compound & functional & remark & log10 of the forward rate constant in s⁻¹ (200 °C) & log10 of the forward rate constant in s⁻¹ (300 °C) & log10 of the forward rate constant in s⁻¹ (400 °C) & log10 of the backward rate constant in s⁻¹ (300 °C, per site at unit coverages) \\
\hline
cyclo[C(CHCH₂)CCHCHCH]_ads → cyclo[C(CHCH₂)CCCHCH]_ads + H_ads at the ruthenium (101̄5) surface & harmonic transition-state theory on optB88-vdW//rev-vdW-DF2 & the same calculation in rev-vdW-DF2 missed its lab check on barriers & 6.7 & 7.9 & 8.7 & 6.4 \\